r2SCAN gives [1-100](11-25) STGB of hcp Re a largest interstitial site radius, taken to the nearest atomic centre rather than the atom's surface of 2.14 angstrom.
r2SCAN predicts that an O atom (neighbours Ga at 1.89 Å (which has 5 O), Ga at 1.89 Å (3 O), Ga at 1.92 Å (6 O); 2.79 Å from the defect) at interstitial H (charge -1; as H on metal; nearest metals Ga at 1.6 Å, Ga at 2.4 Å, Ga at 2.6 Å, Ga at 2.9 Å and Ga at 2.9 Å) in amorphous Ga2O3 (remark: such values missed their lab check; a learned potential made the glass; the structure isn't a minimum in HSE06; usually not the lowest form at this charge) has a ¹⁷O QCC (C_Q) of 5.51 MHz and an electric-field-gradient (EFG) asymmetry η of 0.51.
PBE0-D3(BJ)//ωB97X-D3(BJ) gives the gas-phase dissociation (SiMe2O)3 → C6H17O3Si3 (SMILES [CH2][Si]1(C)O[Si](C)(C)O[Si](C)(C)O1) + H (parent molecule: hexamethylcyclotrisiloxane) (remark: not checked against measurements) a BDE(0 K) of 4.21 eV.
RPBE//rev-vdW-DF2 predicts that the W(CH3C(CH2)(CH3)N) adsorbate on the W(110) slab (remark: the same calculation in rev-vdW-DF2 missed its lab check) has an E_form using solid W and CH4, NH3 and H2 gases as references of 4.37 eV.
r²SCAN-D4/SMD//B3LYP-D4 predicts that the aqueous cleavage of the Si-O bond of Si(OSiH3)3-OH (a cluster model of SiO2) by water (3 further explicit waters, in pure water, associative path) (remark: this method missed its lab check) has an overall free-energy barrier ΔG‡ (25 °C, largest climb from the reactants or any earlier minimum) of 68.4 kJ/mol and a log10 of the reaction rate per bond in 1/s from the Eyring equation for pure water at 25 °C of 0.8.
ωB97M-V//r²SCAN+rVV10 predicts that an inhibitor layer of 1,2,4-triazole (bound by triazole + OH* → C2H2N3* + H2O) on a-HfO2 with an OH site density of 6.7 sites/nm² (A = 1.19 nm² per cell) (remark: r2SCAN+rVV10 missed its lab check on layers' densities and losses; one patch of a glass that a learned potential made) has a saturation packing density, limited by available sites or by a loss of over 0.8 eV in energy gain relative to the first molecule of 4.2 molecules per nm².
ωB97M-V//ωB97X-D3(BJ) gives gaseous RhBr4 (name: rhodium tetrabromide) (remark: spin-contaminated) a Br 4p character of the orbital vacated on vertical ionization of 61 %, a Rh 4d character of the orbital vacated on vertical ionization of 38 % and a root-mean-square (RMS) radius of the orbital from which the electron is removed in vertical ionization of 2.1 angstrom.
r²SCAN ΔSCF predicts that H in an interstitial position adjacent to the C vacancy in 4H-carborundum in P63mc, No. 186 (4H polytype, charge -1, on the C site with 4 Si at 1.89 Å, atom: C with 4 Si at 1.85 to 1.90 Å, 2.6 Å from the defect) (remark: such values missed their lab check) has a carbon 1s core-electron binding energy minus its value at the same site in the defect-free lattice of -0.55 eV, a ΔEB(C 1s) relative to the perfect-crystal C site average of -0.53 eV, an initial-state component of the carbon 1s XPS chemical shift, referenced to the same crystallographic site in the defect-free host of -0.49 eV and a core-hole screening component of the carbon 1s XPS chemical shift vs. the same crystallographic site in the defect-free crystal of -0.06 eV.
r2SCAN predicts that RhGa3 in P42/mnm, No. 136 (relaxed using the r2SCAN functional) has an average Fermi velocity of 3.96 ×10⁵ m/s.
r2SCAN gives an O atom (bonded to 2 In and 1 Ga; 2.62 Å from the defect) at an O vacancy holding one H (charge -1; as H on metal; the missing O was bonded to 1 In and 3 Ga; nearest metals Ga at 2.0 Å, Ga at 2.2 Å, Ga at 2.5 Å, In at 2.5 Å and In at 2.9 Å) in InGaZnO4 in the amorphous state (remark: such values missed their lab check; a learned potential made the glass; metals trap two of the electrons, and in HSE06 such forms are almost never as stable as charge +1) a ¹⁷O QCC (C_Q) of 6.04 MHz and an electric-field-gradient (EFG) asymmetry η of 0.46.
r2SCAN predicts that MoSi2 in I4/mmm has a mean net Bader charge per Mo atom of 0.15 e and a mean net Bader charge per Si atom of -0.08 e.
RPBE gives O at the coincidence interface of Al(111) with Ti-terminated TiN(111) (one solute atom per 0.90 nm², matched at 13:12 surface cells, rotated by 16.1°, TiN strained by -1.7% and -1.7%) (remark: the same calculation in r2SCAN missed its lab check; an idealized interface, with no sites tried inside the TiN; the fracture surfaces are metastable; the conductor would break within itself first) a ΔW_sep per solute atom (Rice-Wang), solute on the Al fracture surface, negative for embrittlement of -0.68 eV.
PBEsol ΔSCF on r²SCAN geometries predicts that O in an interstitial position adjacent to a P substitutional in germanium (Ge) (at the measured lattice, charge +1, atom: O with 1 P at 1.57 Å and 1 Ge at 1.84 Å, part of the defect) (remark: such values missed their lab check; one k-point can split like atoms by about 0.3 eV) has an O 1s core-level shift with respect to the oxygen interstitial in the 0 charge state of 1.52 eV.
r2SCAN predicts that Zr5Pd9P7 in Amm2, No. 38 (r²SCAN meta-GGA geometry, axes labelled b, c, a from longest to shortest) has an average Fermi velocity of 2.33 ×10⁵ m/s.
LC-ωPBE-D3(BJ)/SMD//B3LYP-D4 predicts that aqueous Ga–As hydrolysis (cluster: Ga(OH)2(H2O)-AsH2, model for: GaAs, reagent: H2O, assisting species: NH3) (hydrolytic pathway, 1 M etchant, 3 added explicit waters) (remark: this method missed its lab check; the metal has fewer neighbors than in many solids, so may react far more easily than its film; the metal may hold too few waters; ωB97M-V's barriers on metals are below measured ones) has a Gibbs free energy barrier at 25 °C (largest rise from the reactants or any preceding minimum, including off-path minima) of 77.0 kJ/mol and a log10 of the per-bond transition state theory rate in s⁻¹ at 25 °C in 1 M etchant of -0.7.
transition-state theory with Eckart tunneling on PBE0-D3(BJ)//ωB97X-D3(BJ) predicts that ZrCl4 + N2H4 → Zr(NH2NH)Cl3 + HCl (gas-phase protonolysis) (remark: the same calculation in ωB97M-V missed its lab check on rates) has a log10 of the high-pressure-limit rate constant (cm³ molecule⁻¹ s⁻¹) at 100 °C of -16.2, a log10 of the high-pressure-limit rate constant (cm³ molecule⁻¹ s⁻¹) at 200 °C of -15.6, a log10 of the high-pressure-limit rate constant (cm³ molecule⁻¹ s⁻¹) at 300 °C of -15.1 and a log10 of the high-pressure-limit rate constant (cm³ molecule⁻¹ s⁻¹) at 400 °C of -14.7.